Computed values

crystal	space group	theory	quasi-particle gap from single-shot GW [eV]	experiment
tristrontium aluminate (Sr$_{3}$Al$_{2}$O$_{6}$)	P2$_{1}$/c, no. 14	G0W0 from r2SCAN	6.63	Sr3Al2O6 (Pa-3): band gap 6.3 eV